DFT results

Within r²SCAN+rVV10, isolated Cd atom on free-standing monolayer h-BN with a four-atom hole (one N and its 3 neighbours) passivated by one H on each of its 6 rim atoms (where it lands) is found to have a shortest Cd-H distance of 3.18 Å.

The C-Y pair (C(O)–Y(Zr)) in baddeleyite (zirconia) (charge +2, spin 1/2, on the O site with 3 Zr at a mean 2.09 Å, about C1 symmetry, nucleus: O with 1 C at 1.40 Å and 3 Zr at 2.24 to 2.57 Å, 1.4 Å from the atom with the most spin) was studied in PBEsol on HSE06 geometries, where its ¹⁷O Fermi contact term equals -3.54 MHz, its uniaxial hyperfine constant b of the oxygen-17 nucleus (A∥ = a + 2b) equals -13.3 MHz, its ¹⁷O quadrupole coupling constant equals -6.96 MHz and its local spin population from Voronoi analysis equals 0.090 electrons.